DFT (r2SCAN) predicts that the Cl-for-Al substitution at the coincidence-type interphase boundary between (110)-oriented NiAl and (0001)-oriented Ru (areal solute density 1/0.93 nm⁻², commensurate 8:15 surface cells, θ = 30°, ε(Ru) = -0.2%, -2.2%) (remark: not checked against measurements; an idealized interface, with no sites tried inside the Ru; the conductor would break within itself first) has a free-surface segregation energy from a substitutional site in bulk NiAl (negative if bound), solute on the NiAl fracture surface of -4.11 eV.

DFT (r2SCAN) gives Al-site Cl at the coincidence interface of NiAl(110) on O-terminated α-quartz SiO$_{2}$(0001) (one solute atom per 1.74 nm², matched at 15:8 surface cells, rotated by 30°, SiO2 strained by 2.9% and 0.8%) (remark: not checked against measurements; an idealized interface, with no sites tried inside the SiO2; the partner has distorted; a lower, rearranged form isn't counted; the conductor would break within itself first; the fracture surfaces are metastable; the bare oxygen-rich face may have a lower form) a free-surface segregation energy from a substitutional site in bulk NiAl (negative if bound), solute on the NiAl fracture surface of -6.55 eV.

DFT (r2SCAN) gives substitutional Cl on Ni sites at the NiAl(110)/3C-SiC(111) interface (Si-terminated SiC) (one impurity atom per 1.16 nm², near-coincidence match of 10:14 surface cells, in-plane rotation 10.9°, misfit accommodated by straining SiC 1.4% and -0.6%) (remark: not checked against measurements; an idealized interface, with no sites tried inside the SiC) a free-surface segregation energy from a substitutional site in bulk NiAl (negative if bound), solute on the NiAl fracture surface of -5.04 eV.